First-principles data

Formula  Symmetry  Case  Method  Remark  Change in hafnium 4f binding energy from its perfect-crystal value [eV]  Initial-state term of ΔE_B(Hf 4f) (defective minus perfect crystal) [eV]  Screening contribution to the Hf 4f binding-energy shift with respect to the pristine crystal [eV]
monoclinic HfO2  P21/c, no. 14  carbon on the oxygen site next to tin on the hafnium site (CO–SnHf), charge -2, on the O site with 4 Hf at 2.14 to 2.25 Å, atom: Hf with 6 O at 2.08 to 2.27 Å and 1 C at 2.18 Å, 2.2 Å from the defect  r2SCAN ΔSCF  such values missed their lab check, which had only other elements; the frozen core may make Hf's shifts 10 to 20% too large  -1.35  -1.09  -0.26